Simulation summary

r2SCAN meta-GGA gives BeZnSe2 (P3m1) (-3% uniaxial strain along [0001]) a strain-induced change in total energy of 8.547 meV atom⁻¹ and a uniaxial tensile stress (negative in compression) of -4.521 GPa.